Computed values

gaseous IrS3, name: iridium trisulfide by G0W0@ωB97X-D3(BJ)//ωB97X-D3(BJ) (remark: not checked against measurements; spin-contaminated) -> ionisation energy of occupied level 1, counted from the highest, degenerate levels grouped 8.7 eV, ionisation energy of occupied level 2, counted from the highest, degenerate levels grouped 9.5 eV, ionisation energy of occupied level 3, counted from the highest, degenerate levels grouped 9.7 eV, ionisation energy of occupied level 4, counted from the highest, degenerate levels grouped 10.1 eV, ionisation energy of occupied level 5, counted from the highest, degenerate levels grouped 10.2 eV, ionisation energy of occupied level 6, counted from the highest, degenerate levels grouped 10.9 eV
gaseous IrCp(thf), name: (cyclopentadienyl)(tetrahydrofuran)iridium by G0W0@ωB97X-D3(BJ)//ωB97X-D3(BJ) (remark: not checked against measurements; a ground state's spin is unsure) -> ionisation energy of occupied level 1, counted from the highest, degenerate levels grouped 5.4 eV, ionisation energy of occupied level 2, counted from the highest, degenerate levels grouped 5.8 eV, ionisation energy of occupied level 3, counted from the highest, degenerate levels grouped 6.3 eV, ionisation energy of occupied level 4, counted from the highest, degenerate levels grouped 6.5 eV, ionisation energy of occupied level 5, counted from the highest, degenerate levels grouped 6.9 eV, ionisation energy of occupied level 6, counted from the highest, degenerate levels grouped 7.1 eV
gaseous CuCp(PMe3), name: (cyclopentadienyl)(trimethylphosphine)copper by G0W0@ωB97X-D3(BJ)//ωB97X-D3(BJ) (remark: not checked against measurements) -> ionisation energy of occupied level 1, counted from the highest, degenerate levels grouped 7.0 eV, ionisation energy of occupied level 2, counted from the highest, degenerate levels grouped 8.4 eV, ionisation energy of occupied level 3, counted from the highest, degenerate levels grouped 9.0 eV, ionisation energy of occupied level 4, counted from the highest, degenerate levels grouped 9.5 eV, ionisation energy of occupied level 5, counted from the highest, degenerate levels grouped 10.7 eV, ionisation energy of occupied level 6, counted from the highest, degenerate levels grouped 12.1 eV
gaseous AlMe(NEtMe), name: (ethylmethylamido)(methyl)aluminium by G0W0@ωB97X-D3(BJ)//ωB97X-D3(BJ) (remark: not checked against measurements) -> ionisation energy of occupied level 1, counted from the highest, degenerate levels grouped 7.5 eV, ionisation energy of occupied level 2, counted from the highest, degenerate levels grouped 8.5 eV, ionisation energy of occupied level 3, counted from the highest, degenerate levels grouped 10.6 eV, ionisation energy of occupied level 4, counted from the highest, degenerate levels grouped 11.0 eV, ionisation energy of occupied level 5, counted from the highest, degenerate levels grouped 12.2 eV, ionisation energy of occupied level 6, counted from the highest, degenerate levels grouped 12.5 eV
gaseous GaBr3(C2H4), name: tribromo(ethylene)gallium by G0W0@ωB97X-D3(BJ)//ωB97X-D3(BJ) -> ionisation energy of occupied level 1, counted from the highest, degenerate levels grouped 10.5 eV
gaseous Ag(PH3), name: (phosphine)silver by G0W0@ωB97X-D3(BJ)//ωB97X-D3(BJ) (remark: not checked against measurements) -> ionisation energy of occupied level 1, counted from the highest, degenerate levels grouped 5.7 eV, ionisation energy of occupied level 2, counted from the highest, degenerate levels grouped 10.2 eV, ionisation energy of occupied level 3, counted from the highest, degenerate levels grouped 10.4 eV, ionisation energy of occupied level 4, counted from the highest, degenerate levels grouped 11.4 eV, ionisation energy of occupied level 5, counted from the highest, degenerate levels grouped 12.8 eV, ionisation energy of occupied level 6, counted from the highest, degenerate levels grouped 14.7 eV
gaseous RuMe(CO)2, name: dicarbonyl(methyl)ruthenium by G0W0@ωB97X-D3(BJ)//ωB97X-D3(BJ) (remark: not checked against measurements) -> ionisation energy of occupied level 1, counted from the highest, degenerate levels grouped 8.6 eV, ionisation energy of occupied level 2, counted from the highest, degenerate levels grouped 8.9 eV, ionisation energy of occupied level 3, counted from the highest, degenerate levels grouped 9.2 eV, ionisation energy of occupied level 4, counted from the highest, degenerate levels grouped 9.4 eV, ionisation energy of occupied level 5, counted from the highest, degenerate levels grouped 9.5 eV, ionisation energy of occupied level 6, counted from the highest, degenerate levels grouped 9.7 eV
gaseous Si(nPr)(OMe)3, name: trimethoxy(propyl)silane by G0W0@ωB97X-D3(BJ)//ωB97X-D3(BJ) -> ionisation energy of occupied level 1, counted from the highest, degenerate levels grouped 10.3 eV, ionisation energy of occupied level 2, counted from the highest, degenerate levels grouped 10.9 eV, ionisation energy of occupied level 3, counted from the highest, degenerate levels grouped 11.4 eV, ionisation energy of occupied level 4, counted from the highest, degenerate levels grouped 11.6 eV, ionisation energy of occupied level 5, counted from the highest, degenerate levels grouped 12.0 eV, ionisation energy of occupied level 6, counted from the highest, degenerate levels grouped 12.1 eV
gaseous RhMe3, name: trimethylrhodium by G0W0@ωB97X-D3(BJ)//ωB97X-D3(BJ) (remark: not checked against measurements) -> ionisation energy of occupied level 1, counted from the highest, degenerate levels grouped 8.1 eV, ionisation energy of occupied level 2, counted from the highest, degenerate levels grouped 8.4 eV, ionisation energy of occupied level 3, counted from the highest, degenerate levels grouped 10.1 eV, ionisation energy of occupied level 4, counted from the highest, degenerate levels grouped 10.9 eV, ionisation energy of occupied level 5, counted from the highest, degenerate levels grouped 13.4 eV, ionisation energy of occupied level 6, counted from the highest, degenerate levels grouped 14.2 eV
gaseous AsHI, name: hydridoiodoarsenic by G0W0@ωB97X-D3(BJ)//ωB97X-D3(BJ) (remark: not checked against measurements) -> ionisation energy of occupied level 1, counted from the highest, degenerate levels grouped 8.7 eV, ionisation energy of occupied level 2, counted from the highest, degenerate levels grouped 9.7 eV, ionisation energy of occupied level 3, counted from the highest, degenerate levels grouped 10.2 eV, ionisation energy of occupied level 4, counted from the highest, degenerate levels grouped 11.0 eV, ionisation energy of occupied level 5, counted from the highest, degenerate levels grouped 11.1 eV, ionisation energy of occupied level 6, counted from the highest, degenerate levels grouped 11.3 eV
gaseous Mo(C2H4), name: (ethylene)molybdenum by G0W0@ωB97X-D3(BJ)//ωB97X-D3(BJ) (remark: not checked against measurements) -> ionisation energy of occupied level 1, counted from the highest, degenerate levels grouped 7.0 eV, ionisation energy of occupied level 2, counted from the highest, degenerate levels grouped 7.2 eV, ionisation energy of occupied level 3, counted from the highest, degenerate levels grouped 7.6 eV, ionisation energy of occupied level 4, counted from the highest, degenerate levels grouped 8.2 eV, ionisation energy of occupied level 5, counted from the highest, degenerate levels grouped 9.6 eV, ionisation energy of occupied level 6, counted from the highest, degenerate levels grouped 12.1 eV
gaseous WH2, name: tungsten dihydride by G0W0@ωB97X-D3(BJ)//ωB97X-D3(BJ) (remark: not checked against measurements) -> ionisation energy of occupied level 1, counted from the highest, degenerate levels grouped 8.3 eV, ionisation energy of occupied level 2, counted from the highest, degenerate levels grouped 8.5 eV, ionisation energy of occupied level 3, counted from the highest, degenerate levels grouped 8.5 eV, ionisation energy of occupied level 4, counted from the highest, degenerate levels grouped 10.6 eV, ionisation energy of occupied level 5, counted from the highest, degenerate levels grouped 11.1 eV, ionisation energy of occupied level 6, counted from the highest, degenerate levels grouped 11.5 eV